DFT results

## orthorhombic Al₄As₂O₉ (Pbam)
DFT-HSE06 results
calculated VBM–CBM gap: 5.2 eV

## orthorhombic InOCl (Pmmn)
HSE06+D3 results
calculated VBM–CBM gap: 4.1 eV